With r2SCAN, we obtain for Cs2RuBrCl5 [I4mm, no. 107] a density of 3.697 g/cm³, a mean distance to the nearest neighbour of 2.657 Å, a lattice constant a of 7.377 Å, a lattice constant c of 10.30 Å, a mean distance from Br to its nearest neighbour of 2.499 Å and a mean distance from Cl to its nearest neighbour of 2.344 Å.

Calculations on RbNiPF6 [P3, no. 143] with HSE06 yield a density of 2.902 g/cm³, a mean distance to the nearest neighbour of 1.835 Å, a lattice constant a of 6.724 Å, a lattice constant c of 4.226 Å and a mean distance from the P site to its 6 nearest neighbours of 2.295 Å.

Calculations on L21 TiCu2Al ([110] axis strained uniaxially by -3%) with r2SCAN yield a density of 6.336 g/cm³, a mean distance to the nearest neighbour of 2.559 Å, a shortest distance from Cu to its first shell of neighbours of 2.556 Å, a longest distance from Cu to its first shell of neighbours of 2.608 Å and a mean transverse strain of 1.024 %.

With HSE06, we obtain for cesium lead chloride [Cmcm, no. 63] a density of 4.218 g/cm³, a mean distance to the nearest neighbour of 3.023 Å, a lattice constant a of 4.367 Å, a lattice constant b of 14.73 Å, a lattice constant c of 10.93 Å and a mean distance from Cl to its 2 nearest neighbours of 2.919 Å. As measured, CsPbCl3 (cubic perovskite, Pm-3m) has a density of 4.168 g/cm³ (323 K, X-ray density).

Calculations on nitrous oxide [Pnma, no. 62] with r2SCAN+D3(BJ) yield a density of 1.612 g/cm³ and a mean distance to the nearest neighbour of 1.144 Å. When N2O (solid, Pa-3) is measured, the density is 1.605 g/cm³ (78 K).

Calculations on ZnAl2S4 [P-42m] with r2SCAN yield a density of 2.854 g/cm³, a mean distance to the nearest neighbour of 2.279 Å, a lattice constant a of 5.177 Å, a lattice constant c of 5.374 Å and a mean distance from S to its 3 nearest neighbours of 2.292 Å. When ZnAl2S4 (wurtzite, P63mc) is measured, the density is 2.65 g/cm³ (experimental density).

With r2SCAN, we obtain for Ca4PNBr2 [P2/m, no. 10] a density of 3.190 g/cm³, a mean distance to the nearest neighbour of 2.696 Å, a lattice constant a of 6.896 Å, a lattice constant b of 3.961 Å, a lattice constant c of 7.340 Å and a β of the conventional cell of 108.6 °.

Calculations on HfNb2TiN2 [Pm] with r2SCAN yield a density of 8.979 g/cm³, a mean distance to the nearest neighbour of 2.142 Å, a lattice constant a of 4.919 Å, a lattice constant b of 3.046 Å, a lattice constant c of 5.435 Å and a β of the conventional cell of 91.43 °.